Simulation summary

Within PBEsol on r2SCAN geometries, Sb at the N position (Sb$_{N}$) in V$_2$N [P$\bar{3}$1m, #162] (lowest of the nonequivalent sites, elemental-reference or zero-vacancy-energy bounds for the rich limits, equilibrium with other compounds disregarded) (remark: not checked against measurements) is found to have a solution energy (V-rich, Sb from bulk Sb) of 5.72 eV and a solution energy (N-rich, Sb from bulk Sb) of 9.09 eV.
Within RPBE on r2SCAN geometries, interstitial Os in Nb2N [P-31m] (remark: not checked against measurements) is found to have a solution energy (against bulk Os) of 5.10 eV.
Within r²SCAN, S bound to the Al vacancy in TiAl$_3$ [I4/mmm, #139] (symmetry-distinct Al site of lowest energy, 4 S–Ti and 8 S–Al contacts, vacancy creation included, S$_2$ gas and elemental Al as reservoirs) (remark: not checked against measurements) is found to have a solution energy (without zero-point energy) of -0.65 eV and a solution energy (with zero-point energy) of -0.63 eV.
an additional indium atom in the amorphous Mo$_2$C matrix (relaxation started from the biggest holes in the network, averaged over sites) was studied in r²SCAN (remark: not checked against measurements; a learned potential made the glass), where its solution energy (against bulk In) equals 2.15 eV.